First-principles data

2H-MoTe2 (space group P63/mmc), Gd on Mo's site; HSE06 (remark: the carriers may be the host's own; not checked against measurements; 4f levels left out); (-/0) thermodynamic transition level above the valence band edge 0.39 eV; (-/0) thermodynamic transition level below the conduction band edge 0.82 eV; (2-/-) thermodynamic transition level above the valence band edge 0.74 eV; (2-/-) thermodynamic transition level below the conduction band edge 0.47 eV
C on an inner site of N in free-standing monolayer MoSi2N4; r2SCAN+rVV10 (remark: a shallow level, mostly set by the cell's size; depends on the cell's size; such values missed their lab check); (-/0) thermodynamic transition level above the valence band edge 0.42 eV; (-/0) thermodynamic transition level below the conduction band edge 1.48 eV; ε(0/-1) − E_vac -5.05 eV